the study of adsorption in HSE06+D4 (starting from PBEsol's structures) run on LaTbNi2Si4 [Amm2, #38], (011) facet finished: adsorption energy ΔE_N calculated with HSE06+D4 = -1.43 eV